Simulation summary

| formula | symmetry | case | theory | remark | isotropic HFCC of ²⁹Si [MHz] | ²⁹Si anisotropic hyperfine parameter b (with A∥ = a + 2b) [MHz] |
|---|---|---|---|---|---|---|
| zircon-type hafnium silicate | - | vacancy–silicon complex (VHf–SiHf), charge 0, spin 1, about C1 symmetry, nucleus: Si with 4 O at 1.61 to 1.70 Å, 1.7 Å from the atom with the most spin | HSE | the isotropic part lacks core polarization | 16.3 | -0.55 |
| silicon (Si) | - | selenium–gallium complex (SeSi–GaSi), charge 0, spin 1/2, about C3v symmetry, nucleus: Si with 4 Si at 2.36 Å, 4.49 Å from the atom with the most spin, mean of 3 alike | PBEsol on HSE06 geometries | probably depends on the cell's size; the isotropic part lacks core polarization | -13.4 | 0.05 |
| β-silicon nitride | P6_3/m | substitutional vanadium impurity at the silicon site, charge -2, spin 3/2, about Cs symmetry, nucleus: Si with 4 N at 1.65 to 1.77 Å, 3.0 Å from the atom with the most spin, mean of 2 alike | r²SCAN on HSE06 geometries | the isotropic part lacks core polarization | -11.8 | -0.75 |
| α-quartz silica | - | lithium–magnesium complex (Li_{i}–Mg_{Si}), charge 0, spin 1/2, about C1 symmetry, nucleus: Si with 4 O at 1.59 to 1.67 Å, 1.67 Å from the atom with the most spin | r²SCAN on HSE06 geometries | the isotropic part lacks core polarization | 33.1 | -0.60 |
| zircon (ZrSiO4) | - | substitutional aluminum impurity at the silicon site (AlSi), charge 0, spin 1/2, about Cs symmetry, nucleus: Si with 4 O at 1.62 to 1.63 Å, 3.3 Å from the atom with the most spin | HSE | a lower, rearranged state exists; the isotropic part lacks core polarization | 1.49 | -0.33 |
| disilicon dinitride oxide (Si2N2O) | Cmc2_1 | substitutional cobalt impurity at the silicon site (CoSi), charge +1, spin 3, about C1 symmetry, nucleus: Si with 1 O at 1.61 Å and 3 N at 1.71 to 1.75 Å, 3.09 Å from the atom with the most spin | r²SCAN on HSE06 geometries | the isotropic part lacks core polarization | 2.63 | -0.36 |
| 4H-silicon carbide | P6_3mc | substitutional sulfur impurity at the carbon site (SC), 4H polytype, charge +1, spin 1/2, on the hexagonal site of C, about Cs symmetry, nucleus: Si with 4 C at 1.88 to 1.90 Å, 2.72 Å from the atom with the most spin | PBEsol on HSE06 geometries | the isotropic part lacks core polarization | 1.73 | -1.97 |
| zinc-blende SiGe | - | substitutional manganese impurity at the silicon site (MnSi), an ordered alloy, charge 0, spin 3/2, about C3v symmetry, nucleus: Si with 4 Ge at 2.38 to 2.40 Å, 3.92 Å from the atom with the most spin, mean of 3 alike | DD-PBE0 on HSE06 geometries | may be spin-contaminated; sensitive to the k-mesh; the isotropic part lacks core polarization | -5.08 | -0.28 |